First-principles data

* AlN, Ge-Sc pair (Ge<sub>Al</sub>–Sc<sub>Al</sub>), charge -1, atom: Sc with 4 N at 1.99 to 2.14 Å, part of the defect: r²SCAN ΔSCF (remark: such values missed their lab check, which had only other elements) Sc 2p binding energy minus that of scandium substituting for aluminum in charge state 0 -0.98 eV, Sc 2p initial-state CLS vs. Sc_Al (q = 0) -0.76 eV, final-state component of the Sc 2p CLS (vs. Sc_Al with q = 0) -0.22 eV
* GaN, Sc-N pair (Sc<sub>Ga</sub>–N<sub>i</sub>), charge -1, atom: Sc with 5 N at 1.99 to 2.12 Å, part of the defect: HSE06 ΔSCF on r²SCAN geometries (remark: such values missed their lab check, which had only other elements) Sc 2p binding energy minus that of scandium substituting for gallium in charge state 0 -1.35 eV
* ZrHfO<sub>4</sub> (Pc), C-Sc pair (C<sub>O</sub>–Sc<sub>Hf</sub>), polar orthorhombic phase, Hf and Zr in alternate (001) planes, charge -1, on the O site with 2 Hf at 2.04 to 2.13 Å and 1 Zr at 2.17 Å, atom: Sc with 6 O at 2.07 to 2.27 Å and 1 C at 2.20 Å, part of the defect: PBEsol ΔSCF on r²SCAN geometries (remark: such values missed their lab check, which had only other elements) Sc 2p binding energy minus that of scandium substituting for hafnium in charge state -1 -0.96 eV
* baddeleyite-type HfO<sub>2</sub>, Sc-vacancy pair (Sc<sub>Hf</sub>–V<sub>O</sub>), charge +1, on the O site with 3 Hf at 2.04 to 2.14 Å, atom: Sc with 6 O at 2.05 to 2.24 Å, part of the defect: HSE06 ΔSCF on r²SCAN geometries (remark: such values missed their lab check, which had only other elements) Sc 2p binding energy minus that of scandium substituting for hafnium in charge state -1 0.54 eV
* 4H-SiC, Sc-C pair (Sc<sub>Si</sub>–C<sub>i</sub>), 4H polytype, charge +1, on the Si site with 4 C at 1.88 to 1.89 Å and the C site with 4 Si at 1.89 Å, atom: Sc with 6 C at 2.07 to 2.70 Å and 3 Si at 2.69 Å, part of the defect: PBEsol ΔSCF on r²SCAN geometries (remark: such values missed their lab check, which had only other elements) Sc 2p binding energy minus that of scandium substituting for silicon in charge state -1 0.65 eV